First-principles data

Fe6CoPd (R-3m), Mn_{Fe} defect (next to 1 Co, 10 Fe and 3 Pd), 1 in 24; DFT-PBEsol; electronic density of states near the Fermi level (within about 0.4 eV) 0.840 states/eV per atom; spin polarization near the Fermi level -27.41 %; total spin magnetic moment of the cell 71.78 μB; maximum local spin moment 3.158 μB
SnI2O6F2 (P21), 2D sheet, 2 layers; rVV10 (remark: doubtful); ionization potential (IP) 7.32 eV
Be12Pd (I4/mmm), Ag substituting for Pd, 1 in 4; DFT-PBEsol; electronic density of states near the Fermi level (within about 0.4 eV) 0.181 states/eV per atom
BaRuP (P4/nmm), (1 0 1) slab, 14.9 Å film; MACE-MPA-0 (machine-learned potential); E_surf 0.68 J/m2